We ran PET-OMat-S (machine-learned potential) on the RuFeIr3 (100) surface (C2/m, #12) (9.7 Å film) and found that its γ_surf is 2.71 J/m². We ran PBEsol on the Ti2Rh (110) surface (I4/mmm, #139) (4.3 Å film) and found that its γ_surf is 2.30 J/m². When the (010) surface of InAl3P4 (Cm) (5.9 Å film) is calculated with r2SCAN, the γ_surf is 0.90 J/m². We ran sX-LDA on the triclinic TlSbS2 (001) surface (11.2 Å film) (remark: doubtful: it includes the strain energy of another functional's geometry) and found that its γ_surf is 0.21 J/m². When the (110) surface of Mg4In3Ga (P4/mmm) (4.5 Å film) is calculated with r2SCAN, the γ_surf is 0.66 J/m². When the Ca2Ti2SnO8 (100) surface (C2/m, #12) (10.4 Å film) is calculated with r2SCAN, the γ_surf is 1.08 J/m². When the TaMo8 (110) surface (I4/mmm, #139) (13.3 Å film) is calculated with EAM (force field), the γ_surf is 2.10 J/m². We ran PBEsol on the V3Si2 (100) surface (P4/mbm, #127) (6.3 Å film) and found that its γ_surf is 2.89 J/m². When the SrMg5P4 (11-20) surface (P-3m1, #164) (4.2 Å film) is calculated with PBEsol, the γ_surf is 0.85 J/m². When the ScAu2Zn (110) surface (Fm-3m, #225) (6.9 Å film) is calculated with HSE06 (remark: doubtful: it includes the strain energy of another functional's geometry), the γ_surf is 1.09 J/m². We ran r²SCAN+D4 on the (010) surface of In2AlF6 (C2/m) (7.2 Å film) and found that its γ_surf is 0.34 J/m². We ran r²SCAN+rVV10 on the Ti4WRu3 (110) surface (P4/mmm, #123) (10.8 Å film) and found that its γ_surf is 3.15 J/m². We ran MS-PBEl on the Mg4Rh5Zn (110) surface (P4/mmm, #123) (8.7 Å film) (remark: doubtful: it includes the strain energy of another functional's geometry) and found that its γ_surf is 1.66 J/m². We ran SevenNet-0 (machine-learned potential) on the (0001) surface of RuIr2Co2 (R-3m) (10.5 Å film) and found that its γ_surf is 1.93 J/m². When the LiFeCl4 (100) surface (I-4, #82) (5.6 Å film) is calculated with r2SCAN, the γ_surf is 0.11 J/m². We ran PET-OMat-S (machine-learned potential) on the Co5NiGa6 (010) surface (Cmmm, #65) (6.0 Å film) and found that its γ_surf is 1.27 J/m². We ran PET-OMAD-S (machine-learned potential) on the Ti8C2N3 (110) surface (C2/m, #12) (15.3 Å film) and found that its γ_surf is 2.34 J/m². When the (001) surface of BaTiO3 (C2/m) (12.1 Å film) is calculated with HSE06, the γ_surf is 0.64 J/m². When the CaSc2Zn9 (100) surface (C2/m, #12) (12.8 Å film) is calculated with BLYP (remark: doubtful: it includes the strain energy of another functional's geometry), the γ_surf is 1.05 J/m². When the In5P3Sb2 (100) surface (C2, #5) (14.5 Å film) is calculated with r²SCAN+D3(BJ) (remark: doubtful: it includes the strain energy of another functional's geometry), the γ_surf is 0.91 J/m². We ran PBEsol on the (11-20) surface of Co3PdNi2 (P3m1) (6.3 Å film) and found that its γ_surf is 2.39 J/m². When the Hf2IrSi2 (100) surface (P4/mbm, #127) (9.3 Å film) is calculated with HSE06 (remark: doubtful: it includes the strain energy of another functional's geometry), the γ_surf is 2.24 J/m². We ran r²SCAN-L on the Ir4Ni5 (110) surface (I4/mmm, #139) (11.0 Å film) (remark: doubtful: it includes the strain energy of another functional's geometry) and found that its γ_surf is 2.48 J/m². We ran PBEsol on the (101) surface of Sr4AuGa (P4/mmm) (11.1 Å film) and found that its γ_surf is 0.69 J/m². We ran PBEsol on the Ta2AlC MAX phase (10-10) surface (13.3 Å film) and found that its γ_surf is 3.29 J/m². We ran r²SCAN+SOC on the Li2PtAl (110) surface (F-43m, #216) (10.6 Å film) and found that its γ_surf is 1.12 J/m². We ran r²SCAN+D3(BJ)-ATM on the CuHfNS (11-20) surface (R-3m, #166) (5.4 Å film) and found that its γ_surf is 1.48 J/m². We ran PBEsol on the MoRhCo2 (11-20) surface (P3m1, #156) (8.0 Å film) and found that its γ_surf is 2.71 J/m². We ran vdW-DF3-opt1 on the Y2Pt6Si (110) surface (C2/m, #12) (9.5 Å film) (remark: doubtful: it includes the strain energy of another functional's geometry) and found that its γ_surf is 2.04 J/m². We ran r2SCAN on the BaAlSnH (11-20) surface (P3m1, #156) (4.6 Å film) and found that its γ_surf is 0.75 J/m². We ran BEEF-vdW on the Co2Ge3 (010) surface (C2/c, #15) (9.9 Å film) (remark: doubtful: it includes the strain energy of another functional's geometry) and found that its γ_surf is 1.10 J/m². We ran HSE06 on the CoSn4 (010) surface (Ccce, #68) (23.0 Å film) (remark: doubtful: it includes the strain energy of another functional's geometry) and found that its γ_surf is 0.60 J/m².